Computed values

amorphous InGaZnO4, O atom (bonded to 1 In, 1 Ga and 2 Zn; 2.34 Å from the defect) at interstitial H (charge -1; as H on metal; nearest metals Zn at 1.6 Å, Zn at 1.8 Å, Ga at 2.6 Å, Zn at 2.7 Å and In at 3.2 Å) / HSE06 on r2SCAN geometries (remark: such values missed their lab check; a learned potential made the glass; usually not the lowest form at this charge) / ¹⁷O QCC (C_Q) -3.13 MHz